Simulation summary

When LiNdGeO4 [Pbcn, no. 60] (at 300 kelvin) is calculated with r²SCAN, the phonon thermal conductivity in the a direction inside one 100 nm grain is 3.7 W/(m K), the single-grain lattice thermal conductivity κl (b axis, 100 nm grain) is 2.8 W/(m K) and the lattice thermal conductivity κL of an individual 100 nm crystallite along the c axis is 3.3 W/(m K).
We ran r²SCAN on PrYbS3 [Cmcm, no. 63] (at 300 kelvin) (remark: metallic, and in good metals electrons carry most of the heat; the lattice part leaves out scattering by electrons, so may be too high) and found that its phonon thermal conductivity in the a direction inside one 100 nm grain is 3.2 W/(m K), its single-grain lattice thermal conductivity κl (b axis, 100 nm grain) is 1.3 W/(m K) and its lattice thermal conductivity κL of an individual 100 nm crystallite along the c axis is 1.6 W/(m K).
We ran r²SCAN+rVV10 on Sc2Te5O13 [P-1] (at 600 K) and found that its phonon thermal conductivity in the a direction inside one 100 nm grain is 1.5 W/(m K), its single-grain lattice thermal conductivity κl (b axis, 100 nm grain) is 1.1 W/(m K) and its lattice thermal conductivity κL of an individual 100 nm crystallite along the c axis is 1.1 W/(m K).
We ran r²SCAN+U on AgZnNi2F8 [C2/m, no. 12] (at 300 kelvin) and found that its phonon thermal conductivity in the a direction inside one 100 nm grain is 3.7 W/(m K), its single-grain lattice thermal conductivity κl (b axis, 100 nm grain) is 3.4 W/(m K) and its lattice thermal conductivity κL of an individual 100 nm crystallite along the c axis is 4.3 W/(m K).
We ran r²SCAN+U on VAs2O7 [P21] (at 300 K) and found that its phonon thermal conductivity in the a direction inside one 100 nm grain is 2.9 W/(m K), its single-grain lattice thermal conductivity κl (b axis, 100 nm grain) is 2.0 W/(m K) and its lattice thermal conductivity κL of an individual 100 nm crystallite along the c axis is 2.2 W/(m K).
When MnFeSbO6 [P42nm, no. 102] (at 600 kelvin) is calculated with r²SCAN+U, the phonon thermal conductivity in the a direction inside one 100 nm grain is 7.2 W/(m K), the single-grain lattice thermal conductivity κl (b axis, 100 nm grain) is 7.2 W/(m K) and the lattice thermal conductivity κL of an individual 100 nm crystallite along the c axis is 7.7 W/(m K).
We ran r²SCAN+U on FeB2O4 [P-1, no. 2] (at 300 kelvin) and found that its phonon thermal conductivity in the a direction inside one 100 nm grain is 13 W/(m K), its single-grain lattice thermal conductivity κl (b axis, 100 nm grain) is 7.3 W/(m K) and its lattice thermal conductivity κL of an individual 100 nm crystallite along the c axis is 7.1 W/(m K).
We ran r²SCAN+U on Ca2NiCoSi4O12 [C2, no. 5] (at 300 kelvin) and found that its phonon thermal conductivity in the a direction inside one 100 nm grain is 4.2 W/(m K), its single-grain lattice thermal conductivity κl (b axis, 100 nm grain) is 3.8 W/(m K) and its lattice thermal conductivity κL of an individual 100 nm crystallite along the c axis is 7.9 W/(m K).
We ran r²SCAN on AgVO3 [R-3] (at 300 K) and found that its phonon thermal conductivity in the a direction inside one 100 nm grain is 2.4 W/(m K), its single-grain lattice thermal conductivity κl (b axis, 100 nm grain) is 2.4 W/(m K) and its lattice thermal conductivity κL of an individual 100 nm crystallite along the c axis is 1.3 W/(m K).
When Mg5CdS6 [C2/m, no. 12] (at 600 kelvin) is calculated with r²SCAN, the phonon thermal conductivity in the a direction inside one 100 nm grain is 1.9 W/(m K), the single-grain lattice thermal conductivity κl (b axis, 100 nm grain) is 1.9 W/(m K) and the lattice thermal conductivity κL of an individual 100 nm crystallite along the c axis is 2.0 W/(m K).
We ran r²SCAN on BiCuO3 [P21/c, no. 14] (at 600 kelvin) and found that its phonon thermal conductivity in the a direction inside one 100 nm grain is 1.5 W/(m K), its single-grain lattice thermal conductivity κl (b axis, 100 nm grain) is 1.9 W/(m K) and its lattice thermal conductivity κL of an individual 100 nm crystallite along the c axis is 0.84 W/(m K).
We ran r²SCAN on Ca3MnN3 [Cmcm, no. 63] (at 600 kelvin) and found that its phonon thermal conductivity in the a direction inside one 100 nm grain is 2.6 W/(m K), its single-grain lattice thermal conductivity κl (b axis, 100 nm grain) is 2.9 W/(m K) and its lattice thermal conductivity κL of an individual 100 nm crystallite along the c axis is 3.5 W/(m K).
When Y2MnScS6 [P21/c, no. 14] (at 600 kelvin) is calculated with r²SCAN, the phonon thermal conductivity in the a direction inside one 100 nm grain is 0.94 W/(m K), the single-grain lattice thermal conductivity κl (b axis, 100 nm grain) is 1.1 W/(m K) and the lattice thermal conductivity κL of an individual 100 nm crystallite along the c axis is 1.1 W/(m K).
We ran r²SCAN on monoclinic Bi4Ti3O12 (at 300 kelvin) and found that its phonon thermal conductivity in the a direction inside one 100 nm grain is 0.86 W/(m K), its single-grain lattice thermal conductivity κl (b axis, 100 nm grain) is 1.4 W/(m K) and its lattice thermal conductivity κL of an individual 100 nm crystallite along the c axis is 1.5 W/(m K).
We ran r²SCAN+U on Cs3MnO3 [P-1] (at 300 K) and found that its phonon thermal conductivity in the a direction inside one 100 nm grain is 0.78 W/(m K), its single-grain lattice thermal conductivity κl (b axis, 100 nm grain) is 0.70 W/(m K) and its lattice thermal conductivity κL of an individual 100 nm crystallite along the c axis is 0.72 W/(m K).
When CaSn(BO3)2 [R-3, no. 148] (at 600 kelvin) is calculated with r²SCAN, the phonon thermal conductivity in the a direction inside one 100 nm grain is 4.8 W/(m K), the single-grain lattice thermal conductivity κl (b axis, 100 nm grain) is 4.8 W/(m K) and the lattice thermal conductivity κL of an individual 100 nm crystallite along the c axis is 2.6 W/(m K).